Calculated properties

With PBEsol on rescaled r²SCAN geometries, we obtain for (100) cleavage with Nb replacing Ti atoms at the fracture plane in TiN (titanium(III) nitride) (Fm3̄m) (2.79 Nb/nm² (1 per 4 in-plane primitive cells), charge-neutral cell, cleaved between planes 2.12 Å apart, Ti and N in the outermost layer of both faces) (remark: not checked against measurements) a change in the rigid work of separation per Nb atom (from the pure crystal's) of 0.06 eV, a peak traction (in rigid separation, estimated at r2SCAN's peak opening) of 34.1 GPa and a relative change in the peak traction (from the pure crystal's, estimated at r2SCAN's peak opening) of 1.7 %.